Simulation summary

Within the study of adsorption in HSE06+D4 (starting from r2SCAN's structures), a (110)-oriented lanarkite-type dilead molybdate surface is found to have an OH adsorption energy (HSE06+D4) of 1.99 eV.